Relaxed structures from a DFT study of interstitial V at the Frank partial of interstitial type in Si (Fd-3m)

They can include metastable forms and reference structures, such as a clean host or a free molecule. Learned potentials proposed many of the starting structures, and made any amorphous part.

The defect in the dipole's cell (Si624V, charge +2, net moment 3 μB), relaxed in r2SCAN:
625
Lattice="20.0514 -20.3168 -0.0005 20.2121 20.3168 -0.0013 0 0 15.3992" pbc="T T T"
Si 25.357 -12.396 0.02
Si 18.648 -9.758 0.018
Si 14.117 -9.161 0.004
Si 20.897 -9.012 0.038
Si 14.133 -6.769 0.042
Si 25.559 6.794 0.044
Si 18.797 9.021 0.038
Si 25.581 9.186 0.002
Si 21.044 9.77 0.017
Si 14.337 12.396 0.019
Si 25.371 -10.053 0.057
Si 27.656 -9.525 0.1
Si 27.653 -7.143 0.117
Si 20.92 -6.661 0.078
Si 29.918 -6.567 0.127
Si 23.199 -5.976 0.098
Si 16.368 -5.898 0.066
Si 23.242 -3.6 0.138
Si 16.38 -3.518 0.117
Si 11.799 -2.81 0.12
Si 18.659 -2.739 0.127
Si 21.034 2.75 0.127
Si 27.903 2.834 0.127
Si 23.309 3.536 0.123
Si 16.449 3.605 0.139
Si 23.327 5.916 0.066
Si 16.492 5.98 0.099
Si 9.775 6.559 0.131
Si 18.77 6.67 0.078
Si 12.039 7.139 0.117
Si 12.038 9.521 0.1
Si 14.321 10.053 0.057
Si 29.943 -4.17 0.175
Si 25.527 -2.891 0.164
Si 18.712 -0.368 0.187
Si 20.99 0.379 0.187
Si 14.163 2.894 0.166
Si 9.756 4.162 0.176
Si 25.523 -0.47 0.278
Si 14.173 0.473 0.279
Si 11.912 -0.295 0.425
Si 27.773 0.317 0.43
Si 8.298 -1.338 1.472
Si 31.397 1.361 1.482
Si 6.01 -1.136 1.598
Si 33.683 1.147 1.605
Si 35.848 -1.949 1.743
Si 33.741 -1.114 1.666
Si 5.951 1.125 1.656
Si 3.84 1.955 1.741
Si 37.809 1.98 1.737
Si 22.084 18.348 1.734
Si 19.744 -19.148 1.753
Si 17.558 -15.995 1.837
Si 6.385 -4.765 1.841
Si 8.503 -3.633 1.84
Si 31.194 3.657 1.839
Si 33.31 4.789 1.84
Si 22.13 16.007 1.835
Si 19.936 19.157 1.753
Si 24.116 -16.063 1.87
Si 19.754 -15.204 1.855
Si 26.441 -13.254 1.944
Si 13.083 -13.202 1.868
Si 19.753 -12.873 1.898
Si 15.266 -12.228 1.888
Si 21.988 -12.146 1.919
Si 15.273 -9.871 1.926
Si 10.81 -9.569 1.891
Si 17.502 -9.018 1.946
Si 10.856 -7.19 1.887
Si 33.336 -4.738 1.895
Si 35.629 -4.249 1.868
Si 6.361 4.737 1.898
Si 28.839 7.221 1.887
Si 22.194 9.033 1.945
Si 28.887 9.599 1.89
Si 24.421 9.891 1.924
Si 17.705 12.153 1.919
Si 24.431 12.248 1.887
Si 19.939 12.882 1.897
Si 26.613 13.226 1.866
Si 13.253 13.254 1.943
Si 19.936 15.213 1.854
Si 28.739 -10.444 2.028
Si 22.008 -9.811 1.96
Si 24.284 -9.187 1.984
Si 31.003 -7.502 2.034
Si 24.305 -6.824 2.019
Si 17.517 -6.656 1.987
Si 26.585 -6.208 2.043
Si 12.977 -6.029 1.971
Si 19.779 -5.884 2.006
Si 12.966 -3.593 2.034
Si 19.81 -3.521 2.047
Si 15.227 -2.735 2.048
Si 24.468 2.75 2.049
Si 19.879 3.531 2.047
Si 26.722 3.618 2.035
Si 19.913 5.894 2.005
Si 26.72 6.055 1.969
Si 13.106 6.206 2.046
Si 22.174 6.671 1.986
Si 15.386 6.826 2.02
Si 8.693 7.493 2.04
Si 15.409 9.188 1.984
Si 17.683 9.818 1.96
Si 10.954 10.437 2.027
Si 26.623 -3.8 2.077
Si 28.9 -3.158 2.126
Si 22.097 -2.79 2.064
Si 22.122 -0.414 2.12
Si 17.573 0.422 2.12
Si 17.593 2.798 2.066
Si 10.791 3.155 2.135
Si 13.069 3.8 2.082
Si 15.305 -0.341 2.175
Si 24.383 0.354 2.17
Si 28.824 -0.717 2.409
Si 10.876 0.718 2.424
Si 8.825 -0.068 3.335
Si 30.866 0.076 3.334
Si 5.033 -1.926 3.545
Si 32.535 -1.59 3.582
Si 2.877 -1.16 3.649
Si 7.152 1.596 3.576
Si 34.651 1.942 3.553
Si 20.754 -18.344 3.683
Si 36.839 -1.144 3.67
Si 2.841 1.153 3.666
Si 36.805 1.169 3.652
Si 18.926 18.352 3.684
Si 20.83 -16.002 3.775
Si 23.047 -15.265 3.797
Si 16.466 -15.226 3.769
Si 23.077 -12.951 3.841
Si 16.431 -12.905 3.809
Si 18.644 -12.099 3.827
Si 11.956 -10.226 3.817
Si 9.707 -6.537 3.802
Si 5.181 -4.215 3.756
Si 9.727 -4.147 3.788
Si 32.254 -3.878 3.815
Si 7.444 3.88 3.819
Si 29.967 4.178 3.784
Si 34.509 4.232 3.757
Si 29.99 6.567 3.799
Si 32.125 7.727 3.795
Si 27.74 10.254 3.815
Si 21.051 12.111 3.826
Si 27.785 12.619 3.795
Si 23.262 12.921 3.807
Si 16.615 12.956 3.841
Si 23.226 15.242 3.766
Si 16.645 15.27 3.797
Si 18.86 16.01 3.775
Si 25.356 -12.396 3.869
Si 25.371 -10.053 3.906
Si 18.648 -9.759 3.868
Si 27.655 -9.527 3.95
Si 14.117 -9.161 3.853
Si 20.896 -9.012 3.888
Si 14.133 -6.769 3.892
Si 20.919 -6.662 3.926
Si 23.198 -5.976 3.946
Si 16.368 -5.898 3.916
Si 23.326 5.916 3.914
Si 16.492 5.979 3.948
Si 18.77 6.67 3.926
Si 25.559 6.793 3.887
Si 18.797 9.02 3.888
Si 25.58 9.185 3.852
Si 12.038 9.521 3.95
Si 21.044 9.77 3.867
Si 14.321 10.053 3.907
Si 14.337 12.396 3.869
Si 27.653 -7.144 3.963
Si 29.919 -6.574 3.972
Si 29.945 -4.18 4.003
Si 23.24 -3.6 3.983
Si 16.38 -3.519 3.966
Si 25.526 -2.892 4.008
Si 11.799 -2.81 3.969
Si 18.658 -2.739 3.975
Si 18.708 -0.368 4.04
Si 20.984 0.379 4.036
Si 21.032 2.75 3.975
Si 27.901 2.836 3.965
Si 14.164 2.894 4.016
Si 23.306 3.536 3.959
Si 16.45 3.604 3.988
Si 9.756 4.162 4.025
Si 9.775 6.559 3.98
Si 12.039 7.139 3.967
Si 25.518 -0.472 4.12
Si 14.173 0.473 4.126
Si 27.767 0.319 4.23
Si 11.912 -0.295 4.274
Si 8.298 -1.337 5.322
Si 31.38 1.359 5.321
Si 6.011 -1.136 5.448
Si 33.727 -1.113 5.515
Si 5.952 1.125 5.506
Si 33.67 1.148 5.455
Si 19.742 -19.149 5.605
Si 35.838 -1.947 5.596
Si 3.841 1.955 5.59
Si 37.806 1.98 5.588
Si 22.085 18.348 5.584
Si 19.937 19.157 5.604
Si 24.116 -16.063 5.719
Si 17.561 -15.995 5.687
Si 19.756 -15.204 5.705
Si 13.082 -13.201 5.716
Si 19.753 -12.873 5.747
Si 15.266 -12.227 5.738
Si 10.811 -9.568 5.74
Si 10.855 -7.189 5.737
Si 6.385 -4.764 5.69
Si 33.333 -4.738 5.743
Si 35.627 -4.248 5.719
Si 8.503 -3.632 5.689
Si 31.188 3.656 5.684
Si 6.361 4.737 5.747
Si 33.308 4.79 5.691
Si 28.842 7.222 5.733
Si 28.888 9.601 5.739
Si 24.43 12.251 5.736
Si 19.939 12.883 5.747
Si 26.613 13.227 5.714
Si 19.936 15.214 5.704
Si 22.13 16.007 5.685
Si 26.441 -13.254 5.793
Si 21.988 -12.146 5.769
Si 15.273 -9.87 5.775
Si 22.008 -9.811 5.809
Si 24.284 -9.188 5.833
Si 17.502 -9.017 5.796
Si 17.517 -6.656 5.837
Si 12.977 -6.028 5.82
Si 26.723 6.059 5.815
Si 22.173 6.669 5.834
Si 22.194 9.032 5.797
Si 15.409 9.188 5.834
Si 17.683 9.818 5.81
Si 24.419 9.894 5.77
Si 17.705 12.153 5.769
Si 13.252 13.253 5.793
Si 28.739 -10.446 5.877
Si 31.002 -7.5 5.884
Si 24.305 -6.824 5.866
Si 26.586 -6.213 5.893
Si 19.78 -5.884 5.854
Si 26.62 -3.804 5.919
Si 12.965 -3.592 5.884
Si 19.809 -3.52 5.895
Si 22.098 -2.792 5.91
Si 15.226 -2.736 5.898
Si 17.593 2.798 5.917
Si 24.466 2.751 5.886
Si 19.881 3.533 5.896
Si 26.715 3.619 5.874
Si 13.069 3.799 5.931
Si 19.911 5.896 5.855
Si 13.106 6.206 5.896
Si 15.385 6.826 5.87
Si 8.693 7.492 5.889
Si 10.954 10.437 5.878
Si 28.908 -3.199 5.962
Si 22.123 -0.416 5.968
Si 15.299 -0.341 6.025
Si 17.565 0.423 5.968
Si 24.389 0.36 6.016
Si 10.79 3.155 5.984
Si 28.863 -0.754 6.156
Si 10.876 0.719 6.274
Si 8.825 -0.068 7.184
Si 30.861 0.087 7.188
Si 5.034 -1.926 7.395
Si 32.527 -1.593 7.436
Si 7.152 1.596 7.425
Si 34.642 1.941 7.403
Si 20.756 -18.343 7.532
Si 2.878 -1.159 7.499
Si 36.836 -1.144 7.52
Si 2.843 1.153 7.514
Si 36.799 1.169 7.503
Si 18.924 18.353 7.533
Si 20.831 -16.002 7.625
Si 23.047 -15.264 7.647
Si 16.47 -15.226 7.617
Si 5.181 -4.215 7.606
Si 9.726 -4.145 7.637
Si 29.985 4.187 7.642
Si 34.514 4.232 7.603
Si 29.994 6.577 7.648
Si 32.13 7.731 7.645
Si 27.784 12.622 7.644
Si 23.226 15.243 7.616
Si 16.644 15.27 7.647
Si 18.86 16.01 7.625
Si 23.077 -12.951 7.691
Si 16.431 -12.904 7.658
Si 25.357 -12.397 7.719
Si 18.645 -12.098 7.676
Si 11.957 -10.222 7.667
Si 18.648 -9.758 7.717
Si 14.119 -9.16 7.703
Si 20.898 -9.012 7.738
Si 14.133 -6.768 7.742
Si 9.708 -6.535 7.652
Si 32.253 -3.881 7.667
Si 7.444 3.88 7.669
Si 25.55 6.803 7.722
Si 18.796 9.021 7.738
Si 25.579 9.196 7.7
Si 21.043 9.771 7.717
Si 27.741 10.258 7.663
Si 21.05 12.112 7.675
Si 14.337 12.396 7.719
Si 23.262 12.921 7.657
Si 16.614 12.957 7.691
Si 25.371 -10.054 7.756
Si 27.656 -9.53 7.799
Si 27.654 -7.149 7.812
Si 20.919 -6.661 7.776
Si 29.918 -6.572 7.825
Si 23.201 -5.979 7.796
Si 16.368 -5.898 7.765
Si 23.238 -3.601 7.831
Si 16.378 -3.519 7.816
Si 11.799 -2.809 7.819
Si 18.657 -2.74 7.824
Si 21.032 2.754 7.829
Si 27.914 2.844 7.795
Si 23.315 3.532 7.798
Si 16.448 3.605 7.838
Si 23.323 5.916 7.767
Si 16.492 5.98 7.798
Si 9.775 6.559 7.83
Si 18.769 6.671 7.777
Si 12.039 7.14 7.817
Si 12.037 9.521 7.8
Si 14.321 10.053 7.757
Si 29.944 -4.176 7.864
Si 25.532 -2.915 7.867
Si 18.697 -0.369 7.887
Si 20.97 0.384 7.87
Si 14.162 2.894 7.866
Si 9.756 4.162 7.875
Si 25.512 -0.495 7.963
Si 27.871 0.248 7.982
Si 14.172 0.474 7.977
Si 11.911 -0.295 8.125
Si 8.299 -1.337 9.172
Si 31.371 1.356 9.185
Si 6.011 -1.136 9.298
Si 33.666 1.145 9.308
Si 35.834 -1.947 9.445
Si 33.72 -1.116 9.368
Si 5.952 1.125 9.355
Si 3.842 1.955 9.44
Si 37.809 1.981 9.434
Si 22.085 18.348 9.433
Si 19.744 -19.148 9.452
Si 17.561 -15.995 9.537
Si 6.385 -4.764 9.54
Si 8.503 -3.632 9.54
Si 31.207 3.656 9.535
Si 33.322 4.793 9.539
Si 22.13 16.007 9.535
Si 19.938 19.158 9.451
Si 24.117 -16.063 9.569
Si 19.756 -15.203 9.555
Si 26.441 -13.254 9.643
Si 13.085 -13.199 9.567
Si 19.753 -12.872 9.597
Si 15.269 -12.226 9.588
Si 21.988 -12.147 9.619
Si 15.274 -9.869 9.625
Si 10.815 -9.561 9.591
Si 17.503 -9.017 9.646
Si 10.857 -7.185 9.587
Si 33.334 -4.739 9.596
Si 35.626 -4.248 9.568
Si 6.361 4.738 9.598
Si 28.858 7.24 9.584
Si 22.193 9.034 9.645
Si 28.89 9.617 9.589
Si 24.419 9.893 9.624
Si 17.705 12.153 9.618
Si 24.431 12.251 9.586
Si 19.938 12.883 9.596
Si 26.613 13.227 9.565
Si 13.252 13.253 9.643
Si 19.936 15.214 9.554
Si 28.739 -10.445 9.729
Si 22.008 -9.812 9.66
Si 24.284 -9.19 9.683
Si 31.002 -7.501 9.737
Si 24.304 -6.826 9.718
Si 17.516 -6.656 9.687
Si 26.587 -6.225 9.743
Si 12.979 -6.026 9.67
Si 19.78 -5.886 9.705
Si 12.966 -3.591 9.734
Si 19.803 -3.522 9.747
Si 15.226 -2.735 9.748
Si 19.878 3.534 9.748
Si 26.734 3.694 9.726
Si 19.91 5.896 9.706
Si 26.716 6.125 9.664
Si 13.106 6.206 9.745
Si 22.171 6.672 9.686
Si 15.385 6.826 9.72
Si 8.693 7.492 9.74
Si 15.408 9.189 9.684
Si 17.682 9.818 9.66
Si 10.954 10.437 9.728
Si 26.622 -3.821 9.776
Si 28.896 -3.182 9.823
Si 22.099 -2.807 9.764
Si 22.056 -0.43 9.819
Si 17.567 0.424 9.822
Si 17.591 2.799 9.766
Si 24.455 2.769 9.754
Si 10.79 3.155 9.835
Si 13.068 3.8 9.781
Si 15.3 -0.34 9.875
Si 24.321 0.316 9.862
V 26.727 1.118 9.928
Si 28.842 -0.738 10.097
Si 10.876 0.719 10.124
Si 8.825 -0.068 11.035
Si 30.855 0.09 11.063
Si 5.034 -1.926 11.245
Si 34.651 1.944 11.249
Si 32.523 -1.593 11.29
Si 2.878 -1.159 11.348
Si 36.806 1.17 11.348
Si 7.151 1.596 11.275
Si 20.757 -18.343 11.38
Si 36.839 -1.143 11.365
Si 2.843 1.154 11.364
Si 18.926 18.353 11.38
Si 20.831 -16.001 11.475
Si 23.047 -15.264 11.497
Si 16.47 -15.225 11.468
Si 23.077 -12.951 11.541
Si 16.432 -12.904 11.509
Si 18.645 -12.098 11.526
Si 11.958 -10.22 11.517
Si 9.707 -6.535 11.503
Si 5.181 -4.215 11.456
Si 9.726 -4.146 11.488
Si 32.251 -3.882 11.518
Si 7.444 3.88 11.519
Si 29.99 4.194 11.473
Si 34.514 4.234 11.457
Si 29.995 6.582 11.504
Si 32.132 7.733 11.495
Si 27.741 10.258 11.518
Si 21.05 12.112 11.525
Si 27.784 12.622 11.495
Si 23.262 12.921 11.507
Si 16.615 12.957 11.54
Si 23.226 15.243 11.465
Si 16.645 15.27 11.497
Si 18.86 16.01 11.474
Si 25.357 -12.396 11.569
Si 25.371 -10.053 11.607
Si 18.648 -9.758 11.568
Si 14.12 -9.159 11.553
Si 20.898 -9.012 11.588
Si 14.133 -6.768 11.592
Si 20.92 -6.661 11.627
Si 23.201 -5.979 11.647
Si 16.369 -5.898 11.616
Si 23.323 5.917 11.614
Si 16.492 5.98 11.648
Si 18.769 6.671 11.628
Si 25.553 6.798 11.604
Si 18.796 9.021 11.588
Si 25.58 9.193 11.551
Si 21.044 9.771 11.567
Si 14.321 10.053 11.607
Si 14.337 12.396 11.569
Si 27.656 -9.529 11.651
Si 27.653 -7.148 11.668
Si 29.917 -6.569 11.675
Si 29.942 -4.171 11.719
Si 23.24 -3.602 11.69
Si 16.378 -3.518 11.666
Si 25.534 -2.915 11.703
Si 11.799 -2.809 11.669
Si 18.657 -2.74 11.678
Si 18.699 -0.369 11.741
Si 21.029 2.753 11.677
Si 14.162 2.894 11.715
Si 27.923 2.877 11.696
Si 23.309 3.534 11.685
Si 16.448 3.605 11.688
Si 9.756 4.162 11.725
Si 9.775 6.559 11.68
Si 12.039 7.14 11.667
Si 12.037 9.521 11.65
Si 25.529 -0.495 11.825
Si 20.974 0.384 11.756
Si 14.172 0.474 11.828
Si 11.911 -0.295 11.975
Si 27.86 0.28 12.026
Si 8.298 -1.337 13.022
Si 31.392 1.367 13.039
Si 6.01 -1.136 13.148
Si 33.732 -1.113 13.211
Si 5.951 1.125 13.206
Si 33.681 1.15 13.153
Si 19.745 -19.148 13.301
Si 35.843 -1.947 13.29
Si 3.841 1.955 13.29
Si 37.811 1.981 13.283
Si 22.085 18.348 13.282
Si 19.938 19.158 13.3
Si 24.116 -16.063 13.419
Si 17.562 -15.995 13.387
Si 19.757 -15.203 13.405
Si 13.083 -13.2 13.419
Si 19.754 -12.872 13.447
Si 15.267 -12.227 13.438
Si 10.811 -9.567 13.442
Si 10.856 -7.189 13.437
Si 6.385 -4.764 13.39
Si 33.333 -4.738 13.447
Si 35.626 -4.247 13.418
Si 8.503 -3.632 13.39
Si 31.187 3.663 13.393
Si 6.361 4.738 13.448
Si 33.309 4.792 13.388
Si 28.844 7.224 13.44
Si 28.889 9.603 13.441
Si 24.431 12.25 13.436
Si 19.939 12.883 13.446
Si 26.613 13.227 13.416
Si 19.937 15.214 13.403
Si 22.13 16.007 13.385
Si 26.441 -13.254 13.493
Si 21.988 -12.146 13.469
Si 15.273 -9.87 13.475
Si 22.009 -9.811 13.51
Si 24.284 -9.188 13.534
Si 17.502 -9.017 13.496
Si 17.517 -6.655 13.537
Si 12.978 -6.028 13.52
Si 26.725 6.061 13.523
Si 22.173 6.67 13.538
Si 22.194 9.033 13.494
Si 15.409 9.189 13.534
Si 17.683 9.818 13.51
Si 24.42 9.892 13.475
Si 17.705 12.153 13.468
Si 13.252 13.253 13.493
Si 28.739 -10.445 13.579
Si 31.002 -7.498 13.587
Si 24.305 -6.824 13.57
Si 26.585 -6.211 13.593
Si 19.781 -5.883 13.556
Si 26.622 -3.802 13.632
Si 12.965 -3.592 13.584
Si 19.811 -3.519 13.597
Si 22.101 -2.791 13.617
Si 15.226 -2.735 13.599
Si 17.592 2.798 13.615
Si 24.471 2.756 13.607
Si 19.879 3.533 13.6
Si 26.722 3.623 13.602
Si 13.069 3.799 13.631
Si 19.911 5.895 13.556
Si 13.106 6.206 13.595
Si 15.385 6.826 13.57
Si 8.693 7.493 13.59
Si 10.954 10.439 13.578
Si 28.903 -3.177 13.678
Si 22.135 -0.415 13.668
Si 15.3 -0.341 13.725
Si 17.566 0.423 13.675
Si 24.405 0.365 13.722
Si 10.79 3.155 13.684
Si 28.843 -0.747 14.029
Si 10.876 0.719 13.974
Si 8.825 -0.068 14.885
Si 30.883 0.083 14.899
Si 5.033 -1.926 15.095
Si 32.545 -1.592 15.136
Si 7.151 1.596 15.125
Si 34.655 1.943 15.101
Si 20.755 -18.344 15.231
Si 2.877 -1.159 15.199
Si 36.841 -1.143 15.215
Si 2.841 1.153 15.214
Si 36.809 1.17 15.198
Si 18.927 18.352 15.23
Si 20.83 -16.002 15.326
Si 23.047 -15.264 15.347
Si 16.467 -15.226 15.316
Si 5.181 -4.215 15.306
Si 9.726 -4.147 15.337
Si 29.966 4.178 15.341
Si 34.509 4.233 15.305
Si 32.126 7.727 15.346
Si 27.785 12.619 15.345
Si 23.226 15.242 15.315
Si 16.646 15.27 15.345
Si 18.861 16.01 15.324
Si 23.077 -12.951 15.391
Si 16.431 -12.904 15.359
Si 18.644 -12.099 15.376
Si 11.956 -10.226 15.367
Si 9.707 -6.536 15.352
Si 32.252 -3.878 15.368
Si 7.444 3.88 15.369
Si 29.991 6.568 15.354
Si 27.74 10.255 15.366
Si 21.051 12.111 15.374
Si 23.262 12.92 15.357
Si 16.615 12.956 15.39
